Computed values

Crystal & Theory & Remark & 0 K thermochemical threshold energy [eV] \\
\hline
reaction CFBr(g) + e⁻ → CF⁻(g) + Br(g) & r2SCAN-D4//ωB97X-D3(BJ) & not checked against measurements & 2.14 \\
dissociative (e,2e) ionization of gas-phase AlH₃(NH₃) to NH₃⁺ and neutral AlH₃ & B2GP-PLYP-D3(BJ)//ωB97X-D3(BJ) & not checked against measurements & 11.16 \\
dissociative electron attachment to gas-phase SnF₃ yielding F⁻ and SnF₂ & B2GP-PLYP-D3(BJ)//ωB97X-D3(BJ) & not checked against measurements & -0.88 \\
gas-phase dissociative ionization e⁻ + MoO2EtCl → MoO2Et⁺ + Cl + 2 e⁻ & B2GP-PLYP-D3(BJ)//ωB97X-D3(BJ) & not checked against measurements & 12.45 \\